When trigonal In6GaAlN8 (P3m1) is calculated with PBE, the computed width of the largest electronic gap close to E_F is 0.518 eV and the computed electronic gap between occupied and empty levels is 0.518 eV.
We ran PBE on a neutral missing Mg atom in trigonal MgZn2S3 (P3m1) (24-atom supercell) and found that its computed width of the largest electronic gap close to E_F is 2.269 eV and its computed electronic gap between occupied and empty levels is 0.000 eV.
We ran rev-vdW-DF2 on rock-salt PbS and found that its computed width of the largest electronic gap close to E_F is 0.464 eV and its computed electronic gap between occupied and empty levels is 0.464 eV. When it is measured, the band gap is 0.4 eV (bulk).
We ran HSE06 on trigonal GeSi3 (P3m1) and found that its computed width of the largest electronic gap close to E_F is 0.891 eV and its computed electronic gap between occupied and empty levels is 0.891 eV.
When a neutral missing In atom (site 2 of 2) in trigonal Sc3In2AlN6 (P3m1) (36-atom supercell) is calculated with HSE06 (remark: doubtful), the computed width of the largest electronic gap close to E_F is 0.885 eV.
When monoclinic SnGe2O6 (C2) is calculated with r2SCAN+rVV10, the computed width of the largest electronic gap close to E_F is 3.266 eV and the computed electronic gap between occupied and empty levels is 3.266 eV.
We ran HSEsol on triclinic Ti2NbVO8 (P1) and found that its computed width of the largest electronic gap close to E_F is 2.159 eV, its computed electronic gap between occupied and empty levels is 0.715 eV and its highest spin moment of any atom is 1.333 μB.
When rhombohedral MgZn4O5 (R3m) is calculated with HSE06@PBE, the computed width of the largest electronic gap close to E_F is 2.753 eV and the computed electronic gap between occupied and empty levels is 2.753 eV. In the lab, Zn0.8Mg0.2O (alloy, wurtzite, P63mc) shows an optical gap of 3.75 eV (film, 300 K, nominal composition, Mg fraction 0.1725 by EDX, Tauc plot of absorption).